Calculated properties

Pd₅Ti₂ [P1̄], neutral Pd monovacancy (next to 8 Pd and 4 Ti), 28-atom cell, Pd-rich growth conditions / PET-MAD-S 1.6 (machine-learned potential) / formation enthalpy: 2.24 eV
In₅Hf₄Sc [P4/mmm], neutral Hf antisite on the Sc site, 40-atom supercell, elemental reference states / PET-OMat-S (machine-learned potential) / formation enthalpy: 0.75 eV
FePt2Ni5 [Cmmm], neutral Ni vacancy (site 3 of 3), 32-atom cell, from the pure elements / r²SCAN (remark: doubtful: it includes the strain energy of another functional's geometry) / formation enthalpy: 0.93 eV
AuCaAs [P31m], neutral As monovacancy (next to 3 Au and 6 Ca), 27-atom supercell, elemental reference states / MACE-MPA-0 (machine-learned potential) / formation enthalpy: 1.70 eV